Calculated properties

At the an optimally tuned hybrid (PBE-based) level, B$_2$PN (space group #122) shows a calculated band gap indirectness (E$_{dir}$ − E$_g$) from the optimally tuned hybrid of 0.00 eV, a tuned fraction of short-range exact exchange of 24.7 % and a spread of the Wannier function used for tuning of 1.39 Å².

At the an optimally tuned hybrid (PBE-based, with a spin-orbit correction) level, Be5Te4S (space group P21) shows a calculated band gap indirectness (E$_{dir}$ − E$_g$) from the optimally tuned hybrid of 0.17 eV.

According to an optimally tuned hybrid (PBE-based, with a spin-orbit correction), HgCdBr4 (space group R-3m) has a calculated band gap indirectness (E$_{dir}$ − E$_g$) from the optimally tuned hybrid of 0.00 eV.

According to an optimally tuned hybrid (PBE-based, with a spin-orbit correction), Pd$_2$I$_3$Br (space group #20) has a calculated band gap indirectness (E$_{dir}$ − E$_g$) from the optimally tuned hybrid of 0.04 eV.

According to an optimally tuned hybrid (PBE-based, with a spin-orbit correction), Y$_2$Zr$_2$O$_7$ (space group #227) has a calculated band gap indirectness (E$_{dir}$ − E$_g$) from the optimally tuned hybrid of 0.02 eV.

At the an optimally tuned hybrid (PBE-based, with a spin-orbit correction) level, vacancy-ordered double perovskite Rb$_2$TiCl$_6$ (space group #225) shows a calculated band gap indirectness (E$_{dir}$ − E$_g$) from the optimally tuned hybrid of 0.03 eV.

According to an optimally tuned hybrid (PBE-based, with a spin-orbit correction), Cd$_4$SeS$_3$ (space group #121) has a calculated band gap indirectness (E$_{dir}$ − E$_g$) from the optimally tuned hybrid of 0.00 eV.

According to an optimally tuned hybrid (PBE-based, with a spin-orbit correction), Cs$_2$In$_2$O$_3$ (space group #30) has a calculated band gap indirectness (E$_{dir}$ − E$_g$) from the optimally tuned hybrid of 0.00 eV.

According to an optimally tuned hybrid (PBE-based, with a spin-orbit correction), Sc$_2$WN$_4$ (space group #227) has a calculated band gap indirectness (E$_{dir}$ − E$_g$) from the optimally tuned hybrid of 0.00 eV.

According to an optimally tuned hybrid (PBE-based, with a spin-orbit correction), AgGeSbSe3 (space group Cc) has a calculated band gap indirectness (E$_{dir}$ − E$_g$) from the optimally tuned hybrid of 0.13 eV.

At the an optimally tuned hybrid (PBE-based) level, Ca$_7$Si$_{16}$O$_{39}$ (space group #146) shows a calculated band gap indirectness (E$_{dir}$ − E$_g$) from the optimally tuned hybrid of 0.00 eV, a tuned fraction of short-range exact exchange of 26.9 % and a spread of the Wannier function used for tuning of 1.90 Å².